| crystal | symmetry | system | method | remark | result |
|---|---|---|---|---|---|
| amorphous In-Ga-Zn oxide (In:Ga:Zn = 1:1:2) | - | O atom (bonded to 1 In, 1 Ga and 2 Zn; 2.87 Å from the defect) at an O vacancy (charge 0; the missing O was bonded to 2 In and 2 Zn; nearest metals Zn at 1.6 Å, In at 1.9 Å, In at 2.4 Å, Zn at 2.6 Å and Ga at 3.3 Å) | LAK on r2SCAN geometries | such values missed their lab check; a learned potential made the glass | ¹⁷O NMR quadrupolar coupling parameter C_Q -1.70 MHz |
| hexagonal aluminum nitride AlN | P63mc | Y_Al at a c-type screw threading dislocation, b = [0001], line direction [0001], lowest-energy core found, one defect every 10.0 Å along the line | HSE06 on r2SCAN geometries | the same calculation in r2SCAN missed its lab check in Si | defect–dislocation binding energy for q = 0, positive for attraction 4.06 eV |
| cubic Pt | Fm-3m | surface step with line direction [011] on the (100) plane, no reconstruction, monolayer-high | RPBE on rescaled PBEsol geometries | the same calculation in r2SCAN+rVV10 missed its lab check; not converged with the slab's thickness or the k-mesh; the unreconstructed terrace may be unstable against steps | E_step per unit length (extrapolated to L → ∞ from terrace widths L = 4.2–15.2 Å) -10.4 meV/Å |
| C(100)-(2×1):H diamond with one H per dimer C | - | etch step (*C)2(*CH)CH + HCl(g) → (*C)2CHCl + *CH2 (HCl breaking the C-C dimer bond), cell area 1.01 nm² | HSE06-D3(BJ)//r2SCAN+rVV10 | r2SCAN+rVV10 missed its lab check on barriers; a higher saddle may lie on the way; the saddle covers only a later part of the step; the saddle covers only part of the step | reverse barrier height 0.58 eV |
| GaAs(110) (clean surface) | - | Hf atom (bonded to 4 N, and to As of the surface) of intact adsorbed Hf(NMe2)4, 0.74 nm⁻² coverage | PBEsol ΔSCF on r2SCAN+rVV10 geometries | not checked against measurements; less sure for a transition metal in a compound | Hf 4f7/2 core-level binding energy shift relative to hafnium bonded to 4 nitrogen atoms in gas-phase tetrakis(dimethylamido)hafnium 0.67 eV |
| the aqueous cleavage of the Si-N bond of Si(NH2)3-NH2 (a cluster model of silicon nitride) by HF2⁻ | - | 6 further explicit waters, etchant at 1 mol/L, associative path | LC-ωPBE-D3(BJ)/SMD//B3LYP-D4 | this method missed its lab check | Gibbs free energy of the reactant complex relative to the separated reactants at 25 °C -7.3 kJ mol⁻¹; G_rel of the 1st TS (forming Si–F bond, 25 °C, zero at separated reactants) 15.7 kJ mol⁻¹; free energy ΔG of the reaction intermediate referenced to infinitely separated reactants (adduct, 25 °C) -36.6 kJ mol⁻¹; Gibbs energy at 25 °C of the second transition state, where the silicon–nitrogen bond breaks, referenced to infinitely separated reactants -7.9 kJ mol⁻¹; Gibbs energy ΔG of the post-reactive complex relative to the reactants at infinite separation (25 °C) -54.4 kJ mol⁻¹ |
| Si | - | Ca interstitial defect (Ca_i), charge 0, spin 1, about C3v symmetry, nucleus: Si with 4 Si at 2.36 Å, 7.07 Å from the atom with the most spin, mean of 6 alike | HSE06 | probably depends on the cell's size | atomic spin population (Voronoi partitioning) 0.005 electrons; atomic s spin population ρ_s (PAW sphere) 0.002 electrons; p-orbital spin population in the atom's PAW sphere -0.001 electrons |
| Mo(110), with half a layer of O in threefold hollows (2×1) | - | one impact of a neutral 50 eV Ar atom, incident along the normal, aimed at a point 0.1 Å from the highest atom, which is O, on a line that passes 0.10 Å from O 1.1 Å above the top and 1.65 Å from Mo at the top, slab at 0 K, depths below the host's highest atom, negative above it | r2SCAN molecular dynamics | one trajectory, not a mean | nearest-neighbor distance of the projectile at t = 0.8 fs 3.32 Å; nearest-neighbor distance of the projectile at t = 5 fs 2.67 Å; nearest-neighbor distance of the projectile at t = 9.2 fs 2.04 Å; nearest-neighbor distance of the projectile at t = 13.6 fs 1.47 Å; nearest-neighbor distance of the projectile at t = 17.7 fs 1.21 Å; nearest-neighbor distance of the projectile at t = 20 fs 1.27 Å |